Computed values

At the r2SCAN+rVV10 level, the reaction N-SiH2I* + H → N-SiH2* + HI (ligand's removal by a hydrogen atom; following N-H* + SiH2I2 → N-SiH2I* + HI; the grafted Si is bonded to one NH of the surface) on β-Si3N4(0001) with 6.0 NH2 and 6.0 NH per nm² (1.50 nm² cell) (remark: the saddle may be that of another motion) shows a transition-state shift in the cell's outward dipole with respect to the surface before the reaction step of 0.15 e Å. According to r2SCAN+rVV10, the etch step (*Ge)2(*GeCl)SiCl + HCl(g) → (*Ge)(*GeCl)SiCl2 + *GeH (HCl breaking the Si-Ge back bond; Ge in place of three of the site's Si neighbours) on (2×1)-reconstructed Si(100) surface with each dimer atom capped by a single Cl (1.18 nm² surface cell) has a difference in outward supercell dipole between the transition state and the starting surface (TS minus surface) of -0.05 e Å, a Hirshfeld charge of the reacting Ge in the TS of 0.05 e, a Hirshfeld charge of the reacting Si in the TS of 0.16 e, a Hirshfeld charge of the reacting Cl in the TS of -0.15 e, a Hirshfeld charge of the reacting H in the TS of -0.04 e and an outward supercell dipole with surface-bound products minus that of the starting surface of 0.00 e Å. At the r2SCAN+rVV10 level, the etch step (*O)2SiF2 + HF(g) + MeOH(g) → (*O)SiF3 + *OH + CH3OH(g) (HF breaking the Si-O back bond, with MeOH as the proton's relay; once the site has reacted with 1 HF) on amorphous SiO2 with 4.1 OH per nm² (at the Si that starts bonded to F at 1.57, F at 1.58, O at 1.60 and O at 1.61 Å, whose 1.61 Å bond breaks, 1.45 nm² cell) (remark: one patch of a glass that a learned potential made; one site of one small amorphous model; the surface is metastable, as it has a lower form) shows an outward surface dipole change per cell from before to after the step, with any gas-phase product removed of -0.04 e Å. According to r2SCAN+rVV10, the etch step (*NH)(*O)SiF2 + HF(g) → (*O)SiF3···*NH2 (HF adding across the Si-N back bond; once the site has reacted with 1 HF) on amorphous Si2N2O with 1.7 NH2, 3.4 OH and 3.4 NH per nm² (at the Si that starts bonded to F at 1.58, F at 1.60, O at 1.62 and N at 1.68 Å, 1.18 nm² cell) (remark: its edge-sharing tetrahedra may be unusually reactive; one patch of a glass that a learned potential made; one site of one small amorphous model; the surface is metastable, as it has a lower form) has an outward supercell dipole with surface-bound products minus that of the starting surface of -0.48 e Å. According to r2SCAN+rVV10, the etch step (*Ge)SiI3 + I2(g) → *GeI + SiI4(g) (I2 breaking the last Si-Ge back bond) on Ge(111), with one H on each top Ge atom (1.25 nm² cell) has an outward surface dipole change per cell from before to after the step, with any gas-phase product removed of -0.03 e Å. According to r2SCAN+rVV10, a neutral Sb atom on Si's site in Si(001)-(2×1):H at −3.0% in-plane strain (2.22 nm² supercell) has a change in the cell's outward dipole (with Sb in the top atomic layer, without that site's H, from the slab with Sb in the ninth atomic layer) of 0.04 e Å. At the r2SCAN+rVV10 level, the etch step COF2(g) → COF (on 1 Mg and 1 O) + F (on 2 Mg) (COF2 breaking its C-F bond) on clean MgO(100) (1.41 nm² surface cell) (remark: the saddle covers only a later part of the step; the saddle may be that of another motion) shows a difference in outward supercell dipole between the transition state and the starting surface (TS minus surface) of -0.67 e Å. According to r2SCAN+rVV10, a neutral O atom on C's site in 4H-SiC(000-1) surface covered with H atoms (0.98 nm² supercell) (remark: a state is metallic, and so sensitive to the k-mesh) has a change in the cell's outward dipole (with O in the top atomic layer, without that site's H, from the slab with O in the fifth atomic layer) of 0.10 e Å.